Simulation summary

crystal & system & theory & remark & ΔG(IM2) relative to isolated reactants (adduct, T = 25 °C) [kJ/mol] & Gibbs energy ΔG of transition state 3 (hydrogen transfer step) with respect to infinitely separated reactants at 25 °C [kJ/mol] & Gibbs free energy of the third intermediate (adduct) relative to the separated reactants at 25 °C [kJ/mol] \\
\hline
Si-N bond scission by aqueous HF in Si(NHSiH3)2(NH2)-NHSiH3 (a model cluster for Si3N4) & 3 further explicit waters, etchant at 1 mol/L, associative path & ωB97M-V/SMD//B3LYP-D4 & this method missed its lab check & 27.4 & 31.9 & -9.0 \\